According to PBEsol, tetragonal gallium aluminum antimonide GaAl2Sb3 (space group #119) (-0.5% uniaxial deformation along [001]) has a conduction-band effective mass of 0.07 mₑ.
According to PBE, monoclinic gallium aluminum nitride Ga6AlN7 (space group #12) ((100) plane strained biaxially by +0.5%) has a conduction-band effective mass of 0.24 mₑ.
According to PBE, HfSnSi2O8 (space group I-4m2) has a conduction-band effective mass of 0.41 mₑ.
According to PBEsol, an atomically thin sheet of tungsten molybdenum oxide WMoO6 (uniaxially strained in-plane by +1%, normal to a shortest lattice vector) has a conduction-band effective mass of 0.60 mₑ.
According to PBEsol, tetragonal yttrium tantalum oxide YTaO4 (space group #115) (remark: doubtful) has a conduction-band effective mass of 0.66 mₑ.
According to PBE+D3(BJ), monoclinic indium gallium aluminum oxide InGaAl2O6 (space group #8) (under biaxial strain of +4.5% in the (100) plane, other dimensions fixed) has a conduction-band effective mass of 0.28 mₑ.
At the PBEsol level, orthorhombic rubidium yttrium cadmium nitride RbYCdN2 (space group #16) ((100) plane strained biaxially by +2.4%) (remark: doubtful: the gap is so narrow that the bands may be inverted) shows a conduction-band effective mass of 0.26 mₑ.
At the PBE level, rhombohedral lanthanum silver oxide LaAgO2 (space group #166) shows a conduction-band effective mass of 0.75 mₑ.
At the PBEsol level, zinc-blende SiC (applied [001]–[110] shear of +2.4%) (remark: doubtful) shows a conduction-band effective mass of 0.29 mₑ. When unstrained SiC (3C, F-43m) is measured, the electron mass is 0.32 m_e (conductivity).
According to r²SCAN, rhombohedral lithium copper chloride LiCuCl2 (space group #166) (P = 6 GPa) has a conduction-band effective mass of 0.42 mₑ.
According to PBEsol, orthorhombic Zr4GeO10 (space group #71) (remark: doubtful) has a conduction-band effective mass of 1.01 mₑ.
According to PBE, a sheet of SnO (remark: doubtful) has a conduction-band effective mass of 0.63 mₑ.
According to rev-vdW-DF2, WMoTe4 (space group P-6m2) (+2% biaxial strain in the (0001) plane) has a conduction-band effective mass of 0.76 mₑ.
At the mBJ level, PbZnO2 (space group P4mm) (+2.4% uniaxial strain along [110], other dimensions held) (remark: doubtful) shows a conduction-band effective mass of 0.37 mₑ.
At the PBE level, rhombohedral SnSi4C5 (space group #160) shows a conduction-band effective mass of 0.39 mₑ.
According to PBE+D3(BJ), orthorhombic AlB4P5 (space group #42) (remark: doubtful: the gap is so narrow that the bands may be inverted) has a conduction-band effective mass of 0.46 mₑ.
According to PBE, rhombohedral cadmium indium gallium oxide Cd2In3GaO8 (space group #166) has a conduction-band effective mass of 0.15 mₑ.
At the PBE level, orthorhombic thallium gold tin sulfide Tl2Au2SnS4 (space group #72) shows a conduction-band effective mass of 0.44 mₑ.
At the PBE level, trigonal scandium gallium oxide ScGa3O6 (space group #164) shows a conduction-band effective mass of 0.28 mₑ.
According to PBEsol, cubic Ca3NF3 (space group #221) has a conduction-band effective mass of 0.47 mₑ.
According to rVV10, triclinic PdPtS4O10 (space group #2) has a conduction-band effective mass of 2.44 mₑ.
According to GLLB-SC, monoclinic gallium aluminum oxide GaAlO3 (space group #8) has a conduction-band effective mass of 0.37 mₑ.
At the PBEsol level, trigonal magnesium phosphide Mg3P2 (space group #164) shows a conduction-band effective mass of 0.33 mₑ.
According to MS2, monoclinic indium gallium aluminum sulfide InGaAl2S6 (space group #8) (remark: doubtful) has a conduction-band effective mass of 0.47 mₑ.